Crystal  Case  Functional  Remark  Result
In-Zn-O in the amorphous phase (In:Zn at. ratio 2:1)  O atom (bonded to 3 In and 1 Zn; 3.44 Å from the defect) at interstitial H (charge -1; as a hydroxyl; nearest metals In at 2.2 Å, In at 2.5 Å, Zn at 2.5 Å, In at 2.9 Å and Zn at 3.2 Å)  r2SCAN meta-GGA  not checked against measurements; a learned potential made the glass; it may ionize in a larger cell; metals trap two of the electrons, and in HSE06 such forms are almost never as stable as charge +1; without the cell's charged background, about 0.2 eV higher per unit of positive charge; with the core hole its sign may differ  O 1s binding energy shift without final-state effects, relative to the O average in the defect-free film 0.20 eV; initial-state ΔBE(O 1s) vs. the same atom without the defect -0.06 eV
amorphous InGaZnO4  O atom (bonded to 2 Ga and 1 Zn; 2.74 Å from the defect) at an O vacancy with one H 2.3 Å away (charge -1; as H on metal; the missing O was bonded to 1 In and 2 Ga; the metals nearest to the vacant site are Ga at 1.5 Å, Zn at 1.6 Å, Zn at 2.3 Å, Ga at 2.5 Å and Ga at 3.0 Å)  r2SCAN meta-GGA  not checked against measurements; a learned potential made the glass; metals trap two of the electrons, and in HSE06 such forms are almost never as stable as charge +1; without the cell's charged background, about 0.2 eV higher per unit of positive charge; with the core hole its sign may differ  O 1s binding energy shift without final-state effects, relative to the O average in the defect-free film -0.43 eV; initial-state ΔBE(O 1s) vs. the same atom without the defect -0.12 eV
In-Ga-O in the amorphous phase (In:Ga at. ratio 1:2)  O atom (neighbours Ga at 1.79 Å (which has 4 O), Ga at 1.83 Å (4 O), In at 2.08 Å (5 O)), non-defective cell, melt-quench realization 7  r2SCAN meta-GGA  not checked against measurements; a learned potential made the glass  O 1s binding energy shift without final-state effects, relative to the O average in the defect-free film 0.55 eV
Ga-Zn-O in the amorphous phase (Ga:Zn at. ratio 5:1)  interstitial H (charge -1)  r2SCAN meta-GGA  not checked against measurements; a learned potential made the glass; without the cell's charged background, about 0.2 eV higher per unit of positive charge; with the core hole its sign may differ; some sites include a lasting rearrangement of the glass; most sites probably have a lower form  site-averaged initial-state chemical shift of the O 1s binding energy (mean for neighbouring O atoms up to 4 Å from the defect, relative to their own defect-free values, 32 defect sites) -0.13 eV; initial-state O 1s core-electron binding energy shift (ΔCEBE) from the same atoms in the defect-free host, averaged over O within 4 Å of the defect, minimum of 32 sites sampled -0.28 eV; defect-induced change in the average initial-state 1s binding energy of the same oxygen atoms within 4 Å of the defect (maximum across 32 sites) 0.19 eV